DFT results

1. Hf0.5Zr0.5O2:Sc (Pca2₁, 12.5% cation-site substitution, 3.12% of O sites vacant for charge balance), 0% biaxial strain relative to the polar phase's (111) plane, lowest-energy orientation for this phase, one Hf14Zr14Sc4O62 SQS cell: HSE06 on r2SCAN+rVV10 geometries (remark: not checked against measurements) ΔE relative to the polar Pca2_1 film 0.0 meV per formula unit
2. beryllium-doped ZrO2, monoclinic P21/c polymorph, 3.12% cation-site substitution, 1.56% of O sites vacant as compensation, -2% biaxial strain relative to the polar phase's (001) plane, lowest-energy orientation for this phase, one Zr31BeO63 SQS cell: DFT-LDA (remark: not checked against measurements) ΔE relative to the polar Pca2_1 film -46.3 meV per formula unit
3. Hf0.5Zr0.5O2:Gd (Pca2₁, 12.5% cation-site substitution, 3.12% of O sites vacant for charge balance), +2% biaxial strain relative to the polar phase's (001) plane, lowest-energy orientation for this phase, one Hf14Zr14Gd4O62 SQS cell: DFT (PBEsol) (remark: not checked against measurements) ΔE relative to the polar Pca2_1 film -15.2 meV per formula unit
4. P21/c-phase ZrO2 with an uncompensated oxygen-vacancy concentration of 1.56% of oxygen sites, in its most stable orientation for a coherent match to the (111) plane of the polar polymorph under +2% biaxial strain, Zr32O63 supercell: r2SCAN+rVV10 (remark: not checked against measurements) ΔE relative to the polar Pca2_1 film -11.7 meV per formula unit
5. non-polar orthorhombic (Pbcn) HfO2 with N on 3.12% of the anion sites and compensating vacancies on 1.56% of the O sites, in its most stable orientation for a coherent match to the (001) plane of the polar polymorph under -2% biaxial strain, Hf32O61N2 supercell: DFT (PBEsol) (remark: not checked against measurements) ΔE relative to the polar Pca2_1 film 57.7 meV per formula unit
6. t-phase ZrO2 (P42/nmc) with 6.25% Mg (cation-site basis) and 3.12% compensating O vacancies (O-site basis), +2% biaxial strain relative to the polar phase's (001) plane, lowest-energy orientation for this phase, one Zr30Mg2O62 SQS cell: r2SCAN+rVV10 (remark: this method missed its lab check; the tetragonal cell is distorted, and is tetragonal only on average) ΔE relative to the polar Pca2_1 film 2.7 meV per formula unit
7. HfO2:La (Pca2₁, 6.25% cation-site substitution, 1.56% of O sites vacant for charge balance), 0% biaxial strain relative to the polar phase's (001) plane, lowest-energy orientation for this phase, one Hf30La2O63 SQS cell: r2SCAN+rVV10 (remark: not checked against measurements) ΔE relative to the polar Pca2_1 film 0.0 meV per formula unit
8. orthorhombic antipolar HfO2 (space group No. 61, Pbca) containing cerium on 6.25% of its cation sites, +1% biaxial strain relative to the polar phase's (001) plane, lowest-energy orientation for this phase, one Hf30Ce2O64 SQS cell: r2SCAN+rVV10 (remark: not checked against measurements) ΔE relative to the polar Pca2_1 film -16.8 meV per formula unit
9. Zn-doped antipolar orthorhombic Pbca Hf0.5Zr0.5O2 with 3.12% Zn on the cation sites and 1.56% charge-compensating O vacancies on the O sites, +2% biaxial strain relative to the polar phase's (001) plane, lowest-energy orientation for this phase, one Zr16Hf15ZnO63 SQS cell: DFT (PBEsol) (remark: not checked against measurements) ΔE relative to the polar Pca2_1 film -18.3 meV per formula unit
10. Y-doped antipolar orthorhombic Pbca HfO2 with 6.25% Y on the cation sites and 1.56% charge-compensating O vacancies on the O sites, -2% biaxial strain relative to the polar phase's (111) plane, lowest-energy orientation for this phase, one Hf30Y2O63 SQS cell: DFT-LDA (remark: not checked against measurements) ΔE relative to the polar Pca2_1 film -11.3 meV per formula unit
11. tetragonal (P42/nmc) ZrO2 with Zn on 3.12% of the cation sites and compensating vacancies on 1.56% of the O sites, clamped to the polar phase's (111) plane at -2% biaxial strain, in its own lowest orientation, one quasi-random Zr31ZnO63 cell: DFT-LDA (remark: the same calculation in r2SCAN+rVV10 missed its lab check) ΔE relative to the polar Pca2_1 film -22.2 meV per formula unit
12. tetragonal ZrO2 (P42/nmc), lattice-matched to the polar phase's (101) plane under +1% biaxial strain, in its own preferred orientation by energy: DFT (PBEsol) (remark: the same calculation in r2SCAN+rVV10 missed its lab check) ΔE relative to the polar Pca2_1 film 24.0 meV per formula unit
13. aluminum-doped HfO2, monoclinic P21/c polymorph, 12.5% cation-site substitution, 3.12% of O sites vacant as compensation, -2% biaxial strain relative to the polar phase's (001) plane, lowest-energy orientation for this phase, one Hf28Al4O62 SQS cell: HSE06 on r2SCAN+rVV10 geometries (remark: not checked against measurements; a more distorted form of the stress-free polar phase is lower) ΔE relative to the polar Pca2_1 film -78.5 meV per formula unit
14. Er-doped antipolar orthorhombic Pbca HfO2 with 6.25% Er on the cation sites and 1.56% charge-compensating O vacancies on the O sites, +2% biaxial strain relative to the polar phase's (001) plane, lowest-energy orientation for this phase, one Hf30Er2O63 SQS cell: DFT-LDA (remark: not checked against measurements) ΔE relative to the polar Pca2_1 film -21.7 meV per formula unit
15. Hf0.5Zr0.5O2:Sr (Pca2₁, 3.12% cation-site substitution, 1.56% of O sites vacant for charge balance), +3% biaxial strain relative to the polar phase's (111) plane, lowest-energy orientation for this phase, one Zr16Hf15SrO63 SQS cell: r2SCAN meta-GGA (remark: not checked against measurements) ΔE relative to the polar Pca2_1 film 0.0 meV per formula unit
16. orthorhombic antipolar ZrO2 (space group No. 61, Pbca) containing tin on 6.25% of its cation sites, -2% biaxial strain relative to the polar phase's (111) plane, lowest-energy orientation for this phase, one Zr30Sn2O64 SQS cell: r2SCAN+rVV10 (remark: not checked against measurements) ΔE relative to the polar Pca2_1 film -22.7 meV per formula unit
17. gadolinium-doped ZrO2, monoclinic P21/c polymorph, 12.5% cation-site substitution, 3.12% of O sites vacant as compensation, +2% biaxial strain relative to the polar phase's (111) plane, lowest-energy orientation for this phase, one Zr28Gd4O62 SQS cell: r2SCAN meta-GGA (remark: not checked against measurements; the polar phase is strongly distorted; a more distorted form of the stress-free polar phase is lower) ΔE relative to the polar Pca2_1 film -9.8 meV per formula unit
18. polar orthorhombic (Pca21) ZrO2 with Ga on 6.25% of the cation sites and compensating vacancies on 1.56% of the O sites, clamped to the polar phase's (111) plane at +2% biaxial strain, in its own lowest orientation, one quasi-random Zr30Ga2O63 cell: r2SCAN+rVV10 (remark: not checked against measurements) ΔE relative to the polar Pca2_1 film 0.0 meV per formula unit
19. t-phase HfO2 (P42/nmc) with 3.12% Be (cation-site basis) and 1.56% compensating O vacancies (O-site basis), -2% biaxial strain relative to the polar phase's (111) plane, lowest-energy orientation for this phase, one Hf31BeO63 SQS cell: DFT-LDA (remark: the same calculation in r2SCAN+rVV10 missed its lab check; the tetragonal cell is distorted, and is tetragonal only on average) ΔE relative to the polar Pca2_1 film -12.9 meV per formula unit
20. Lu-doped antipolar orthorhombic Pbca HfO2 with 6.25% Lu on the cation sites and 1.56% charge-compensating O vacancies on the O sites, 0% biaxial strain relative to the polar phase's (001) plane, lowest-energy orientation for this phase, one Hf30Lu2O63 SQS cell: r2SCAN meta-GGA (remark: not checked against measurements) ΔE relative to the polar Pca2_1 film -10.1 meV per formula unit
21. O-deficient orthorhombic Pca2_1 Hf0.5Zr0.5O2 with uncompensated vacancies on 1.56% of the O sites, +2% biaxial strain relative to the polar phase's (111) plane, lowest-energy orientation for this phase, one Hf16Zr16O63 SQS cell: DFT (PBEsol) (remark: not checked against measurements) ΔE relative to the polar Pca2_1 film 0.0 meV per formula unit
22. ZrO2:Ba (Pca2₁, 6.25% cation-site substitution, 3.12% of O sites vacant for charge balance), +2% biaxial strain relative to the polar phase's (001) plane, lowest-energy orientation for this phase, one Zr30Ba2O62 SQS cell: DFT-LDA (remark: not checked against measurements) ΔE relative to the polar Pca2_1 film -18.4 meV per formula unit
23. Y-Nb co-doped m-HfO2 (P21/c), 6.25 cat% Y and 6.25 cat% Nb, 0% biaxial strain relative to the polar phase's (001) plane, lowest-energy orientation for this phase, one Hf28Y2Nb2O64 SQS cell: r2SCAN+rVV10 (remark: not checked against measurements) ΔE relative to the polar Pca2_1 film -31.0 meV per formula unit
24. La-doped antipolar orthorhombic Pbca ZrO2 with 6.25% La on the cation sites and 1.56% charge-compensating O vacancies on the O sites, -2% biaxial strain relative to the polar phase's (001) plane, lowest-energy orientation for this phase, one Zr30La2O63 SQS cell: DFT-LDA (remark: not checked against measurements) ΔE relative to the polar Pca2_1 film -34.7 meV per formula unit
25. polar orthorhombic (Pca21) ZrO2 with Ti on 12.5% of the cation sites, -2% biaxial strain relative to the polar phase's (111) plane, lowest-energy orientation for this phase, one Zr28Ti4O64 SQS cell: HSE06 on r2SCAN+rVV10 geometries (remark: not checked against measurements) ΔE relative to the polar Pca2_1 film -0.6 meV per formula unit
26. tetragonal (P42/nmc) HfO2 with Ti on 6.25% of the cation sites, clamped to the polar phase's (111) plane at -2% biaxial strain, in its own lowest orientation, one quasi-random Hf30Ti2O64 cell: r2SCAN+rVV10 (remark: this method missed its lab check; the tetragonal cell is distorted, and is tetragonal only on average) ΔE relative to the polar Pca2_1 film 24.1 meV per formula unit
27. t-phase Hf0.5Zr0.5O2 (P42/nmc) with 3.12% Ba (cation-site basis) and 1.56% compensating O vacancies (O-site basis), 0% biaxial strain relative to the polar phase's (001) plane, lowest-energy orientation for this phase, one Zr16Hf15BaO63 SQS cell: r2SCAN meta-GGA (remark: the same calculation in r2SCAN+rVV10 missed its lab check; the tetragonal cell is distorted, and is tetragonal only on average) ΔE relative to the polar Pca2_1 film 59.0 meV per formula unit
28. monoclinic (P21/c) Hf0.5Zr0.5O2 with Ti on 12.5% of the cation sites, clamped to the polar phase's (111) plane at 0% biaxial strain, in its own lowest orientation, one quasi-random Hf14Zr14Ti4O64 cell: DFT (PBEsol) (remark: not checked against measurements; the monoclinic phase is strongly distorted) ΔE relative to the polar Pca2_1 film 15.4 meV per formula unit
29. scandium-doped HfO2, monoclinic P21/c polymorph, 6.25% cation-site substitution, 1.56% of O sites vacant as compensation, 0% biaxial strain relative to the polar phase's (001) plane, lowest-energy orientation for this phase, one Hf30Sc2O63 SQS cell: r2SCAN+rVV10 (remark: not checked against measurements) ΔE relative to the polar Pca2_1 film -38.9 meV per formula unit
30. polar orthorhombic (Pca21) Hf0.5Zr0.5O2 with Y on 6.25% of the cation sites and Ta on 6.25% of the cation sites, clamped to the polar phase's (001) plane at +2% biaxial strain, in its own lowest orientation, one quasi-random Hf14Zr14Y2Ta2O64 cell: DFT-LDA (remark: not checked against measurements) ΔE relative to the polar Pca2_1 film -10.2 meV per formula unit
31. polar Pca2₁ Hf0.5Zr0.5O2 with cation-site fractions of 6.25% Al and 6.25% Ta, -2% biaxial strain relative to the polar phase's (001) plane, lowest-energy orientation for this phase, one Hf14Zr14Al2Ta2O64 SQS cell: DFT-LDA (remark: not checked against measurements) ΔE relative to the polar Pca2_1 film -17.9 meV per formula unit
32. tetragonal (P42/nmc) HfO2 with Ti on 12.5% of the cation sites, clamped to the polar phase's (111) plane at 0% biaxial strain, in its own lowest orientation, one quasi-random Hf28Ti4O64 cell: HSE06 on r2SCAN+rVV10 geometries (remark: the same calculation in r2SCAN+rVV10 missed its lab check; the tetragonal cell is distorted, and is tetragonal only on average) ΔE relative to the polar Pca2_1 film 13.9 meV per formula unit